{"formula": "monoclinic hafnium oxide", "case": "Y-F pair (Y_Hf–F_O), in its lowest form at each charge", "xc": "HSEsol", "remark": "one charge would lose its carrier to a band; not checked against measurements", "(0/−) level relative to the valence band maximum [eV]": 5.66, "pressure derivative of the (0/-1) level position above the valence-band maximum [meV/GPa]": 25, "linear pressure coefficient of E_CBM − ε(0/-1) [meV/GPa]": -14}